DFT results

* bare, unpassivated (10-10) GaN, surface N atom (bonded to H and 3 Ga; level with the adsorbate-free surface's top heavy atom) beside the adsorbed product of the step N2H4 → NHNH2* + H* (N2H4 dissociates at a bond to H), coverage = 1.01/nm2: r²SCAN+rVV10 (remark: the product may have lower forms) N–H bond length 1.02 angstrom, smallest bonded N–Ga distance 1.94 angstrom, largest bonded N–Ga distance 1.96 angstrom